DFT results

HfAs2 (hafnium diarsenide) (Pnma) by r²SCAN => ε″ (interband, 0.5 eV) 21, ε″ (interband, 0.75 eV) 28, ε″ (interband, 1 eV) 34, ε″ (interband, 1.25 eV) 28, ε″ (interband, 1.5 eV) 22, ε″ (interband, 2 eV) 19
LaNiRhGaSn (P4/nmm) by r²SCAN => real permittivity ε′ at 633 nm -1.0, optical dielectric constant (imaginary part, 633 nm) 18
YScS2 (R-3m) by r²SCAN => reflectance at 450 nm 34 %, reflectance at 550 nm 70 %, reflectance at 633 nm 82 %, reflectance at 650 nm 83 %
Y2Ru2Ga (Immm) by r²SCAN => volume-specific absorption cross-section σ_abs/V of a small sphere in H₂O (400–700 nm) 14 μm²/μm³, volume-specific absorption cross-section σ_abs/V of a small sphere in H₂O (700–1350 nm) 5.2 μm²/μm³
C9H19BN4O5 (Cc) by HSE06 => theoretical band gap 5.80 eV
Ti2TaAl (P4/mmm) by r²SCAN => bulk modulus K 121 GPa
HfIr7 (Fm-3m) by r²SCAN => Hf 5d PDOS at E_F (states/eV/Hf atom) 0.18, Ir 5d PDOS at E_F (states/eV/Ir atom) 0.60
MgSe2O7 (P-1) by HSE06 => theoretical lowest direct bandgap 5.28 eV, theoretical E_gap with SO coupling 5.28 eV
AuSbAs (P213) by r²SCAN => plasma frequency 4.58 eV, root-mean-square Fermi velocity 6.45 ×10⁵ m/s, figure of merit ρ_0λ 16.5 ×10⁻¹⁶ Ω m²
FeCoGa2 (I4/mmm) by r²SCAN => mean atomic volume 12.2 Å3/atom
Cs4Pu3O10 (P-1) by r²SCAN+U => energy above hull (E_hull) 82 meV/atom, mass per unit volume 7.47 g/cm^3
NaAc2TaO6 (P21/c) by r²SCAN + spin-orbit coupling => SOC-induced valence-band spin splitting 0.00 meV, k-linear spin-splitting coefficient of the valence band 0.00 eV Å, conduction-band spin splitting 0.00 meV, coefficient α of the linear-in-k spin splitting in the conduction band 0.00 eV Å
TaWMo (Fmm2) by r²SCAN => plasma frequency 7.11 eV, root-mean-square Fermi velocity 8.31 ×10⁵ m/s, figure of merit ρ_0λ 8.66 ×10⁻¹⁶ Ω m², lowest Drude plasma frequency 6.71 eV, ω_p,max 7.40 eV, ρλ product along the best axis 8.08 ×10⁻¹⁶ Ω m²
CaCo2O4 (I41/a) by r²SCAN+U => ⟨q_Bader⟩(Ca) 1.62 e, ⟨q_Bader⟩(Co) 1.46 e, ⟨q_Bader⟩(O) -1.14 e
CsCaErBr6 (P312) by HSE06 (remark: 4f levels left out) => theoretical lowest direct bandgap 6.06 eV
Cu4(NH3)(CN2)2 (P63mc) by r²SCAN => m_e* in the ab plane 1.7 m0, electron effective mass m_e* along the c direction 0.88 m0
Sc2PtAg (Fm-3m) by r²SCAN => formation energy -0.82 eV/atom
LiMoBr6 (C2/m) by r²SCAN+U+rVV10 => magnetic moment on the molybdenum atom 1.14 μ_B
Sc2GaSn3 (I41/amd) by r²SCAN => colour parameter L* 81, a* (CIELAB colour) -1, CIELAB b* (+ yellow, − blue) 3, metric chroma C*_ab 3
Nb3MoGa2C2 (P3m1) by r²SCAN => formation energy -0.49 eV/atom
Mg3TiIr2 (Fd-3m) by r²SCAN (remark: metallic, and in good metals electrons carry most of the heat) => Pugh ratio (K/G) 1.94, longitudinal wave velocity 4.88 km/s, transverse sound velocity 2.70 km/s, mean acoustic wave velocity 3.01 km/s, Θ_D 345 K, theoretical minimum κ_L 0.85 W/(m K)
ZrAu6Ga (C2/m) by r²SCAN => first-neighbor distance r(Au–Ga) 2.69 angstrom, first-neighbor distance r(Zr–Au) 2.85 angstrom, shortest Au–Au distance 2.86 angstrom
MnCo6Al5 (Cmmm) by r²SCAN => elastic stiffness C44 153 GPa, elastic stiffness C55 155 GPa, elastic stiffness C66 54.1 GPa
C30H28Cu2N6O12 (P-1) by r²SCAN+rVV10 => mean atomic volume 8.9 Å3/atom